| crystal | symmetry | theory | result |
|---|---|---|---|
| InCrO₄ | Cmcm, No. 63 | r2SCAN+U shifted to the HSE06 gap | static refractive index n(0) 2.07; electronic part of the relative permittivity (ε_el) 4.27; refractive index n (λ = 589 nm) 2.16; long-wavelength refractive-index anisotropy 0.111; birefringence at 589 nm 0.130; direct absorption edge (α = 1 μm⁻¹) 2.30 eV |
| LiGdAuIn | F4̄3m, No. 216 | r2SCAN shifted to the HSE06 gap | static refractive index n(0) 4.92; electronic part of the relative permittivity (ε_el) 24.2; refractive index n (λ = 589 nm) 3.68; direct absorption edge (α = 1 μm⁻¹) 0.81 eV; calculated onset energy in excess of the band gap E_g 0.60 eV; direct absorption edge (α = 10 μm⁻¹) 1.16 eV |
| SbP₂O₇ | Pna2₁, No. 33 | r2SCAN shifted to the HSE06 gap | static refractive index n(0) 1.71; electronic part of the relative permittivity (ε_el) 2.94; refractive index n (λ = 589 nm) 1.74; long-wavelength refractive-index anisotropy 0.026; birefringence at 589 nm 0.029; constringence 42 |
| KFeF₄ | Cmcm, No. 63 | r2SCAN+U shifted to the HSE06 gap | static refractive index n(0) 1.48; electronic part of the relative permittivity (ε_el) 2.20; refractive index n (λ = 589 nm) 1.50; long-wavelength refractive-index anisotropy 0.030; birefringence at 589 nm 0.032; constringence 40 |
| CsScVI₆ | P312, No. 149 | r2SCAN+U+rVV10 shifted to the HSE06 gap | static refractive index n(0) 1.94; electronic part of the relative permittivity (ε_el) 3.75; refractive index n (λ = 589 nm) 2.02; long-wavelength refractive-index anisotropy 0.042; birefringence at 589 nm 0.061; constringence 14 |
| CdAmTiSbO7 | Imma | r2SCAN shifted to the HSE06 gap | static refractive index n(0) 2.10; electronic part of the relative permittivity (ε_el) 4.42; refractive index n (λ = 589 nm) 2.18; long-wavelength refractive-index anisotropy 0.062; birefringence at 589 nm 0.108; direct absorption edge (α = 1 μm⁻¹) 2.73 eV |
| MnRhVO₆ | P3̄1c, No. 163 | r2SCAN+U shifted to the HSE06 gap | static refractive index n(0) 3.48; electronic part of the relative permittivity (ε_el) 12.1; refractive index n (λ = 589 nm) 4.90; long-wavelength refractive-index anisotropy 0.113; birefringence at 589 nm 0.500; direct absorption edge (α = 1 μm⁻¹) 1.80 eV |
| SrYAgTe₃ | P2₁/m, No. 11 | r2SCAN+rVV10 shifted to the HSE06 gap | static refractive index n(0) 2.78; electronic part of the relative permittivity (ε_el) 7.74; refractive index n (λ = 589 nm) 3.16; long-wavelength refractive-index anisotropy 0.045; birefringence at 589 nm 0.078; direct absorption edge (α = 1 μm⁻¹) 1.84 eV |
| Ra2H2Po | I4/mmm | r2SCAN shifted to the HSE06 gap + spin-orbit coupling | static refractive index n(0) 2.39; electronic part of the relative permittivity (ε_el) 5.72; refractive index n (λ = 589 nm) 2.67; long-wavelength refractive-index anisotropy 0.015; birefringence at 589 nm 0.054; direct absorption edge (α = 1 μm⁻¹) 1.85 eV |
| C₁₃H₁₄Cl₂N₂Pb | P2₁/m, No. 11 | r2SCAN+rVV10 shifted to the HSE06 gap | static refractive index n(0) 1.83; electronic part of the relative permittivity (ε_el) 3.33; refractive index n (λ = 589 nm) 1.87; long-wavelength refractive-index anisotropy 0.153; birefringence at 589 nm 0.167; constringence 25 |
| RbMg₂Cd₂As₃ | R3̄m, No. 166 | r2SCAN+rVV10 shifted to the HSE06 gap | static refractive index n(0) 3.01; electronic part of the relative permittivity (ε_el) 9.09; refractive index n (λ = 589 nm) 3.28; long-wavelength refractive-index anisotropy 0.289; birefringence at 589 nm 0.040; direct absorption edge (α = 1 μm⁻¹) 0.90 eV |
| ScSeO₄ | Pc, No. 7 | r2SCAN shifted to the HSE06 gap | static refractive index n(0) 1.84; electronic part of the relative permittivity (ε_el) 3.40; refractive index n (λ = 589 nm) 1.88; long-wavelength refractive-index anisotropy 0.032; birefringence at 589 nm 0.036; constringence 36 |
| CsRb3P2O7 | C2/m | r2SCAN shifted to the HSE06 gap | static refractive index n(0) 1.58; electronic part of the relative permittivity (ε_el) 2.51; refractive index n (λ = 589 nm) 1.60; long-wavelength refractive-index anisotropy 0.005; birefringence at 589 nm 0.005; constringence 73 |
| C₈H₁₁NO₇ | P1̄, No. 2 | r2SCAN+rVV10 shifted to the HSE06 gap | static refractive index n(0) 1.78; electronic part of the relative permittivity (ε_el) 3.17; refractive index n (λ = 589 nm) 1.86; long-wavelength refractive-index anisotropy 0.426; birefringence at 589 nm 0.525; direct absorption edge (α = 1 μm⁻¹) 3.24 eV |
| SmTbO₂Te | I4mm, No. 107 | r2SCAN shifted to the HSE06 gap | static refractive index n(0) 2.51; electronic part of the relative permittivity (ε_el) 6.28; refractive index n (λ = 589 nm) 2.68; long-wavelength refractive-index anisotropy 0.229; birefringence at 589 nm 0.328; direct absorption edge (α = 1 μm⁻¹) 2.97 eV |
| NaSbO₂F₂ | P2₁/c, No. 14 | r2SCAN shifted to the HSE06 gap | static refractive index n(0) 1.63; electronic part of the relative permittivity (ε_el) 2.67; refractive index n (λ = 589 nm) 1.65; long-wavelength refractive-index anisotropy 0.051; birefringence at 589 nm 0.056; constringence 43 |
| CaIn2TiO6 | R3 | r2SCAN shifted to the HSE06 gap | static refractive index n(0) 2.06; electronic part of the relative permittivity (ε_el) 4.24; refractive index n (λ = 589 nm) 2.12; long-wavelength refractive-index anisotropy 0.059; birefringence at 589 nm 0.065; constringence 25 |
| K3Tm3NpS8 | R-3m | r2SCAN+rVV10 shifted to the HSE06 gap | static refractive index n(0) 2.09; electronic part of the relative permittivity (ε_el) 4.37; refractive index n (λ = 589 nm) 2.16; long-wavelength refractive-index anisotropy 0.139; birefringence at 589 nm 0.169; constringence 19 |
| KInSiS₄ | Cmcm, No. 63 | r2SCAN+rVV10 shifted to the HSE06 gap | static refractive index n(0) 2.05; electronic part of the relative permittivity (ε_el) 4.21; refractive index n (λ = 589 nm) 2.13; long-wavelength refractive-index anisotropy 0.152; birefringence at 589 nm 0.188; constringence 20 |
| KLi3Pa2S6 | C2/m | r2SCAN shifted to the HSE06 gap | static refractive index n(0) 2.16; electronic part of the relative permittivity (ε_el) 4.66; refractive index n (λ = 589 nm) 2.63; long-wavelength refractive-index anisotropy 0.178; birefringence at 589 nm 0.883; direct absorption edge (α = 1 μm⁻¹) 2.05 eV |
| BaSb2O4 | C2/m | r2SCAN+rVV10 shifted to the HSE06 gap | static refractive index n(0) 1.95; electronic part of the relative permittivity (ε_el) 3.79; refractive index n (λ = 589 nm) 2.01; long-wavelength refractive-index anisotropy 0.097; birefringence at 589 nm 0.113; constringence 22 |
| RbAg₂VO₄ | I4̄2m, No. 121 | r2SCAN shifted to the HSE06 gap | static refractive index n(0) 2.06; electronic part of the relative permittivity (ε_el) 4.25; refractive index n (λ = 589 nm) 2.15; long-wavelength refractive-index anisotropy 0.003; birefringence at 589 nm 0.015; constringence 14 |
| MgCoCr₄O₈ | F4̄3m, No. 216 | r2SCAN+U shifted to the HSE06 gap | static refractive index n(0) 2.05; electronic part of the relative permittivity (ε_el) 4.19; refractive index n (λ = 589 nm) 2.09; constringence 31; direct absorption edge (α = 1 μm⁻¹) 4.59 eV; calculated onset energy in excess of the band gap E_g 0.19 eV |
| CoCrSbO₆ | P4₂nm, No. 102 | r2SCAN+U shifted to the HSE06 gap | static refractive index n(0) 2.45; electronic part of the relative permittivity (ε_el) 5.98; refractive index n (λ = 589 nm) 2.81; long-wavelength refractive-index anisotropy 0.113; birefringence at 589 nm 0.254; direct absorption edge (α = 1 μm⁻¹) 2.29 eV |